Computed values

| crystal | space group | method | result |
|---|---|---|---|
| Te8IBr | P1 | rev-vdW-DF2 | density 5.62 g/cm³ |
| PbTl2Te2 | Cm | r²SCAN+rVV10 | volume 33.5 Å³/atom |
| LuCuMg3S5 | Imm2 | DFT-r2SCAN | volume 18.4 Å³/atom |
| MnAlO3 | Pna21 | DFT-r2SCAN | volume 9.9 Å³/atom |
| LiNO3 | R-3c | r²SCANh | magnetic moment 0.00 μB/atom |
| MnSO4F | C2/c | DFT-r2SCAN | magnetic moment 0.00 μB/atom |
| VLiK2O4 | C2/m | DFT-r2SCAN | density 2.77 g/cm³; energy above competing phases -28 meV/atom; cohesive energy 4.86 eV/atom |
| CdSeO4 | Cmcm | r²SCAN+rVV10 | magnetic moment 0.00 μB/atom |